low-density amorphous InGaZnO4 (4.75 g/cm³), In atom (neighbours O at 2.05, 2.10 and 2.18 Å; H at 1.70 Å; nearest metal Zn at 2.99 Å; 1.7 Å from the defect) at an O vacancy holding two H (charge 0; as two H on metals; the missing O was bonded to 2 In and 1 Ga; nearest metals Ga at 1.9 Å, In at 2.3 Å, In at 2.3 Å, In at 3.5 Å and Zn at 4.0 Å) / LAK ΔSCF on r2SCAN geometries (remark: not checked against measurements; a learned potential made the glass) / XPS chemical shift ΔE_b of the In 3d level relative to its mean in the defect-free film: 0.01 eV
α-aluminum(III) oxide, Sb atom occupying an Al lattice site, charge -1, spin 1/2, about C3 symmetry, nucleus: Al with 6 O at 1.90 to 1.94 Å, 3.13 Å from the atom with the most spin / HSE (remark: the isotropic part lacks core polarization) / isotropic hyperfine parameter a for ²⁷Al: -4.57 MHz / ²⁷Al anisotropic hyperfine constant b (A∥ = a + 2b): 0.52 MHz
amorphous HfO2 surface at a coverage of 6.7 OH per nm², Hf atom (in C6H18HfN3; bonded to 3 N, and to 2 O of the surface) of the adsorbed product of the step O-H* + Hf(NMe2)4 → O-Hf(NMe2)3* + HNMe2, surface coverage 0.84 nm⁻² / HSE06 ΔSCF on r2SCAN+rVV10 geometries (remark: its lab check passed, but had no case like this; one small patch, and a learned potential made the glass; its calibration, in a metal, may not carry over; the product may have lower forms; less sure for a transition metal in a compound) / Hf 4f7/2 binding energy (referenced to the vacuum level of the adsorbate-free surface, calibrated to one measured line): 19.98 eV
bare Ru(0001) slab, reaction HfCp(NMe2)3 → C11H22HfN3* + H* (by C-H scission; HfCp(NMe2)3 = (cyclopentadienyl)tris(dimethylamido)hafnium) at a full inhibitor layer of acetylacetone (enol) (bound by Hacac → C5H7O2* + ½ H2; 2.5 per nm²), less one molecule per cell,, in-plane cell area 1.57 nm² / r2SCAN+rVV10 / TS bond length of the reacting C–H pair: 1.65 Å / TS bond length of the reacting H–Ru pair: 1.77 Å / TS bond length of the reacting C–Ru pair: 2.50 Å